DFT results

| compound | symmetry | case | functional | remark | result |
|---|---|---|---|---|---|
| otherwise H-terminated Si(110) | - | band of the Si-H stretch of SiH bonded to three Si (3 modes per cell) at the reacting site after the step AsH3(g) → AsH2* + H* (at two bonded surface atoms (bare Si and bare Si)), 1.3 nm² cell | PBEsol | not checked against measurements; the product may have lower forms; rough, from few k-points | IIR per cell (in-plane, x + y) 150 km/mol |
| gaseous GeCl3(NH2)⁻ | - | doublet, anion of: aminotrichlorogermane | ωB97X-D3(BJ) | - | widest Cl–Ge–N angle 106 deg |
| adsorbed (CH3)3CN on Mo(111) | - | - | rev-vdW-DF2 | - | shortest N–Mo bond length between adsorbate and surface 2.13 Å; maximum C–C bond distance in the adsorbate 1.54 Å; C-N bond length of the adsorbed species 1.51 Å |
| CrB-type vanadium monoboride | - | - | RPBE//rev-vdW-DF2 | not checked against measurements | ΔHf(298 K), harmonic approximation -0.847 eV/atom |
| Ru2Al3 | No. 139 | r2SCAN structure | HSE06 | - | G/A (ballistic) across (001) 0.289 ×10¹⁵ S/m²; G/A (ballistic) across (100) 0.483 ×10¹⁵ S/m²; G/A (ballistic) across (110) 0.505 ×10¹⁵ S/m²; G/A (ballistic) across (101) 0.476 ×10¹⁵ S/m²; G/A (ballistic) across (111) 0.502 ×10¹⁵ S/m² |
| HZO (HfZrO4) | No. 7 | V_O–Ga_Hf pair, polar orthorhombic phase, Hf and Zr in alternate (001) planes, charge +1, on the O site with 2 Hf at 2.04 to 2.14 Å and 1 Zr at 2.17 Å | r²SCAN | - | Bader partial charge q on one oxygen atom lying 3.1 Å from the defect center -1.31 e; Bader partial charge q on one hafnium atom lying 3.1 Å from the defect center 2.61 e; Bader partial charge q on one oxygen atom lying 3.2 Å from the defect center -1.37 e; q_Bader(O) averaged over 2 atoms 3.4 Å from the defect center -1.34 e; Bader partial charge q on one oxygen atom lying 3.5 Å from the defect center -1.36 e; q_Bader(Zr) averaged over 2 atoms 3.7 Å from the defect center 2.69 e |
| one W atom on free-standing pristine monolayer 1H-NbS2 | - | at the transition state for passing through | rev-vdW-DF2 | - | vertical distance from the sheet midplane 0.64 Å; QTAIM charge of W 1.10 e; Hirshfeld magnetic moment of W 0.00 μ_B; total magnetic moment 0 μ_B; closest W–S distance 2.22 Å; closest W–Nb distance 2.63 Å |
| ruthenium metal (Ru) | No. 194 | (0001) cleavage through a layer of interstitial N, 3.95 N per nm² or 1 per 4 primitive cells of the plane, neutral cell, cut between atomic planes 2.13 Å apart | r²SCAN | not checked against measurements | segregation energy per N atom from the bulk to the relaxed fracture surface (negative for an embrittler) -2.97 eV; change in relaxed work of separation ΔW_sep/W_sep,0 relative to the pure crystal -32.7 %; relaxed cleavage energy (sum over both faces) 3.86 J m⁻² |
| amorphous mixed oxide of indium, gallium and zinc in the atomic proportions 4:2:3 | - | In atom (bonded to 5 O; 3.44 Å from the defect) at an O vacancy (charge 0; the missing O was bonded to 1 In, 1 Ga and 1 Zn; nearest metals In at 1.4 Å, Zn at 1.9 Å, Zn at 2.7 Å, Ga at 3.1 Å and In at 3.4 Å) | LAK on r2SCAN geometries | such values missed their lab check, which had only other elements; a learned potential made the glass | C_Q(¹¹⁵In) 211 MHz |
| O vacancy with added F near the amorphous SiO2/amorphous InGaZnO4 interface (model 2) | - | 0.5 Å into the amorphous InGaZnO4 from interface 1 | HISS | one site in one model; includes a wider rearrangement of the stack; a lower structure may be missing; not checked against measurements | dissociation energy for release of a free F atom, EF = E_VBM of a-InGaZnO4 2.60 eV; energy required to remove the F atom to a free atom, with the Fermi level at midgap of amorphous InGaZnO4 4.38 eV |
| aqueous [Ga(CH3N5)(OH)2(H2O)3]⁺ | - | octahedral, singlet, ligand bound by 1 ring N, protonated at ring N; ligand, in any protonation state: 5-aminotetrazolate | ωB97M-V/SMD//B3LYP-D4 with no outer waters | - | Ga-N(ring) bond order (Wiberg) 0.42; lowest Wiberg index between gallium and a hydroxo ligand 0.61; largest Ga–hydroxide Wiberg bond order 0.66; lowest Ga–OH2 Wiberg bond index 0.28; largest Wiberg index between gallium and any aqua ligand 0.31 |
| rutile TiO2 codoped with 1 Al_Ti and 1 Ta_Ti per 8 f.u. | - | lowest arrangement found, (101) film clamped to the lattice of SnO2, space group P1, the ideal rutile cell's axes, single domain at 0 K and fixed strain | LDA | the same calculation in r2SCAN+rVV10 missed its lab check; for one orientation of the dopants; undoped rutile TiO2 comes out much too soft | through-thickness large-signal dielectric constant κ for a ±1 MV/cm field swing 86.8; out-of-plane induced polarization at 1 MV/cm (stiffer sense) 7.10 μC cm⁻²; out-of-plane energy storage density at 1 MV/cm (stiffer polarity) 3.43 J/cm³ |